LaFe4Al3O12 [P1] was studied in r2SCAN+U, where its ρ equals 5.38 g/cm3 and its energy relative to competing phases equals 82 meV per atom.
Within r2SCAN meta-GGA, CsP3O8 [P1] is found to have a ρ of 3.03 g/cm3, an energy relative to competing phases of 10 meV per atom and an atomization energy per atom of 5.05 eV/atom.
Within r2SCAN+rVV10, NaCaBi [Pnma] is found to have a calculated band gap of 0.97 eV.
PbCuBS3 [C2/m] was studied in r2SCAN meta-GGA, where its ρ equals 4.66 g/cm3, its energy relative to competing phases equals 38 meV per atom and its atomization energy per atom equals 4.11 eV/atom.